Computed values

compound  system  method  remark  total adsorption energy of the two co-adsorbed reactants (negative for exothermic adsorption) [eV]
β-Si3N4(0001) slab covered with 6.0 Cl/nm² and 6.0 NH/nm²  etch step (*N)2(*NH)SiCl + HF(g) + H2O(g) → (*N)2SiClF + *NH2 + H2O(g) (HF breaking the Si-N back bond (to *NH), with H2O as the proton's relay), 1.50 nm² cell  RPBE//r2SCAN+rVV10  not checked against measurements  -0.25
α-quartz SiO2(10-10) with 7.6 × 10¹⁴ vicinal silanols cm⁻²  etch step (*O)3Si(OH) + HF(g) + NH3(g) → (*O)2SiF(OH) + *OH + NH3(g) (HF breaking the Si-O back bond, with NH3 as the proton's relay), 1.31 nm² cell  HSE06-D3(BJ)//r2SCAN+rVV10 with a CCSD(T) cluster correction  not checked against measurements; a proton is already shared or passed in the adsorbed state  -1.52